compound, system, method, remark, ⁶⁷Zn quadrupolar coupling constant C_Q [MHz]
a-InGaZnO (In:Ga:Zn = 3:1:1), "Zn atom (bonded to 4 O; 3.67 Å from the defect) at an O vacancy (charge 0; the missing O was bonded to 3 In; nearest metals In at 1.7 Å, In at 1.9 Å, In at 2.0 Å, In at 3.6 Å and Zn at 3.7 Å)", LAK on r²SCAN geometries, such values missed their lab check; a learned potential made the glass, 28.1